Simulation summary

| crystal | symmetry | theory | ΔHf [eV per atom] | experimental value |
|---|---|---|---|---|
| Ruddlesden–Popper Ba3Sn2O7 | - | r²SCAN+rVV10 | -2.6 | - |
| Hf3CS3 | #160 | r2SCAN meta-GGA | -1.5 | - |
| cadmium indium sulfide (Cd3In2S6) | #146 | r²SCAN+rVV10 | -0.7 | - |
| K3BAs2 | #15 | r2SCAN meta-GGA | -0.5 | - |
| holmium molybdenum carbide (Ho2Mo2C3) | #12 | r2SCAN meta-GGA | -0.5 | - |
| Li2BaPt intermetallic | #160 | r2SCAN meta-GGA | -0.5 | - |
| Ba3Si6O12N2 | #147 | HSE06 hybrid DFT | -2.8 | - |
| yttrium magnesium germanide (Y2MgGe2) | #127 | r2SCAN meta-GGA | -0.9 | - |
| Li2BaGeO4 | #121 | HSE06 hybrid DFT | -2.2 | - |
| Sr3Si6O9N4 | P3 | r2SCAN meta-GGA | -2.6 | - |
| Zr4Zn2O | C2/m | GGA-PBEsol | -1.0 | - |
| Ta2Se2S | #11 | r2SCAN meta-GGA | -1.0 | - |
| YMo2Co10 intermetallic | #71 | r2SCAN meta-GGA | 0.0 | - |
| N-Nb2O5 | C2/m | r2SCAN meta-GGA | -2.9 | Nb2O5 (phase not stated): formation enthalpy = -454 kcal/mol, or -2.81 eV/atom (298 K) |
| rubidium magnesium hydride (Rb3MgH5) | #140 | r2SCAN meta-GGA | -0.3 | - |
| Sr2FePdO6 | P21/c | r²SCAN+U | -1.9 | - |
| titanium cadmium carbide (Ti2CdC) | #194 | r2SCAN meta-GGA | -0.6 | - |
| Sr2PCl | R-3m | r²SCAN+rVV10 | -2.0 | - |
| copper tin antimonide (CuSn2Sb3) | #156 | r²SCAN+rVV10 | 0.1 | - |
| Ba4ZrN4 | P-1 | HSE06 hybrid DFT | -0.8 | - |
| Al7BN8 | #8 | HSE06 hybrid DFT | -1.4 | - |
| chalcopyrite CuGaTe2 | - | HSE06 hybrid DFT | -0.4 | formation enthalpy = -168.2 kJ/mol |
| bismuth thorium nitride (BiTh2N2) | #139 | r2SCAN meta-GGA | -1.7 | - |
| half-Heusler ZrPtSn | - | r2SCAN meta-GGA | -1.2 | - |